Simulation summary

Within r2SCAN+rVV10, TlSe-type GaInSe2 in I4/mcm, no. 140 is found to have a n(Se 4p) per atom summed over filled states of 4.5 and an occupied Se 4p band centre relative to E_F of -3.06 eV.
Within DFT (r2SCAN), SnRu4Sc3 in R-3m, no. 166 is found to have a n(Sc 3d) per atom summed over filled states of 1.8, an occupied Sc 3d band centre relative to E_F of -1.88 eV, a n(Ru 4d) per atom summed over filled states of 7.6, an occupied Ru 4d band centre relative to E_F of -1.73 eV, a n(Sn 5s) per atom summed over filled states of 1.2 and an occupied Sn 5s band centre relative to E_F of -8.32 eV.
Sr2BiF8 in Immm was studied in DFT (r2SCAN), where its n(Bi 6s) per atom summed over filled states equals 1.5, its occupied Bi 6s band centre relative to E_F equals -8.26 eV, its n(Bi 6p) per atom summed over filled states equals 0.9, its occupied Bi 6p band centre relative to E_F equals -5.08 eV, its n(F 2p) per atom summed over filled states equals 5.7 and its occupied F 2p band centre relative to E_F equals -2.87 eV.
U2CeK3Te6 in C2/m, no. 12 was studied in r2SCAN+rVV10, where its n(K 3p) per atom summed over filled states equals 6.0, its centroid of the occupied K 3p PDOS (E_VBM = 0) equals -14.76 eV, its n(Ce 5d) per atom summed over filled states equals 1.8, its n(Ce 4f) per atom summed over filled states equals 1.2, its centroid of the occupied Ce 4f PDOS (E_VBM = 0) equals -0.54 eV and its n(U 6d) per atom summed over filled states equals 2.0.
Within DFT (r2SCAN), GaRh2BaAs in I4mm, no. 107 is found to have a n(Ga 4p) per atom summed over filled states of 2.2, an occupied Ga 4p band centre relative to E_F of -2.73 eV, a n(As 4s) per atom summed over filled states of 1.6, an occupied As 4s band centre relative to E_F of -11.78 eV, a n(As 4p) per atom summed over filled states of 3.7 and an occupied As 4p band centre relative to E_F of -4.05 eV.
Within DFT (r2SCAN), CsOH in Pnma, no. 62 is found to have a n(Cs 5p) per atom summed over filled states of 5.9, a centroid of the occupied Cs 5p PDOS (E_VBM = 0) of -7.16 eV, a n(O 2p) per atom summed over filled states of 5.2, a centroid of the occupied O 2p PDOS (E_VBM = 0) of -1.15 eV, a n(H 1s) per atom summed over filled states of 0.3 and a centroid of the occupied H 1s PDOS (E_VBM = 0) of -3.94 eV.
Within r2SCAN+rVV10, C12H14N2O3 in P-1, no. 2 is found to have a n(C 2p) per atom summed over filled states of 2.8, a centroid of the occupied C 2p PDOS (E_VBM = 0) of -5.13 eV, a n(H 1s) per atom summed over filled states of 0.7, a centroid of the occupied H 1s PDOS (E_VBM = 0) of -5.40 eV, a n(O 2p) per atom summed over filled states of 4.4 and a centroid of the occupied O 2p PDOS (E_VBM = 0) of -3.79 eV.
Al3AuSc3Ge2 in P-62m, no. 189 was studied in DFT (r2SCAN), where its n(Ge 4s) per atom summed over filled states equals 1.3, its occupied Ge 4s band centre relative to E_F equals -9.60 eV, its n(Ge 4p) per atom summed over filled states equals 3.2 and its occupied Ge 4p band centre relative to E_F equals -3.60 eV.
LiUO2(AsO4)·4H2O in P4/n was studied in r2SCAN+rVV10, where its n(As 4s) per atom summed over filled states equals 0.6, its centroid of the occupied As 4s PDOS (E_VBM = 0) equals -8.19 eV, its n(As 4p) per atom summed over filled states equals 1.2, its centroid of the occupied As 4p PDOS (E_VBM = 0) equals -4.61 eV, its n(O 2p) per atom summed over filled states equals 4.8 and its centroid of the occupied O 2p PDOS (E_VBM = 0) equals -2.56 eV.
Within r2SCAN+rVV10, TlRb2I3 in C2/m, no. 12 is found to have a n(Rb 4p) per atom summed over filled states of 6.0, a centroid of the occupied Rb 4p PDOS (E_VBM = 0) of -9.82 eV, a n(Tl 6s) per atom summed over filled states of 2.0, a centroid of the occupied Tl 6s PDOS (E_VBM = 0) of -3.60 eV, a n(Tl 6p) per atom summed over filled states of 0.9 and a n(I 5p) per atom summed over filled states of 5.6.
Within DFT (r2SCAN), Co2NbTi5Zr2 in P4/mbm, no. 127 is found to have a n(Zr 4d) per atom summed over filled states of 3.2, an occupied Zr 4d band centre relative to E_F of -1.46 eV, a n(Ti 3d) per atom summed over filled states of 2.9, an occupied Ti 3d band centre relative to E_F of -1.54 eV, a n(Nb 4d) per atom summed over filled states of 4.6 and an occupied Nb 4d band centre relative to E_F of -1.45 eV.
Within r2SCAN+rVV10, MgGd2Se4 in Fd-3m, no. 227 is found to have a n(Gd 5d) per atom summed over filled states of 1.8, a n(Gd 4f) per atom summed over filled states of 7.1, a centroid of the occupied Gd 4f PDOS (E_VBM = 0) of -4.28 eV, a n(Se 4p) per atom summed over filled states of 4.9 and a centroid of the occupied Se 4p PDOS (E_VBM = 0) of -1.66 eV.
Within DFT (r2SCAN), EuNa3F7 in Cm, no. 8 is found to have a n(Eu 5d) per atom summed over filled states of 1.1, a centroid of the occupied Eu 5d PDOS (E_VBM = 0) of -2.21 eV, a n(Eu 4f) per atom summed over filled states of 5.9, a centroid of the occupied Eu 4f PDOS (E_VBM = 0) of -1.46 eV, a n(F 2p) per atom summed over filled states of 5.6 and a centroid of the occupied F 2p PDOS (E_VBM = 0) of -1.32 eV.
Within DFT (r2SCAN), NiZr2Si in P21/m, no. 11 is found to have a n(Zr 4d) per atom summed over filled states of 3.1, an occupied Zr 4d band centre relative to E_F of -1.85 eV, a n(Ni 3d) per atom summed over filled states of 8.8, an occupied Ni 3d band centre relative to E_F of -2.33 eV, a n(Si 3p) per atom summed over filled states of 3.2 and an occupied Si 3p band centre relative to E_F of -2.84 eV.
Within DFT (r2SCAN), PdIr5Y6 in Immm, no. 71 is found to have a n(Y 4d) per atom summed over filled states of 2.1, an occupied Y 4d band centre relative to E_F of -2.83 eV, a n(Ir 5d) per atom summed over filled states of 8.1, an occupied Ir 5d band centre relative to E_F of -2.54 eV, a n(Pd 4d) per atom summed over filled states of 9.3 and an occupied Pd 4d band centre relative to E_F of -3.35 eV.
C9H5N2NiS2 in C2/c was studied in r2SCAN+rVV10, where its n(H 1s) per atom summed over filled states equals 0.6, its centroid of the occupied H 1s PDOS (E_VBM = 0) equals -7.21 eV, its n(S 3p) per atom summed over filled states equals 4.2 and its centroid of the occupied S 3p PDOS (E_VBM = 0) equals -3.48 eV.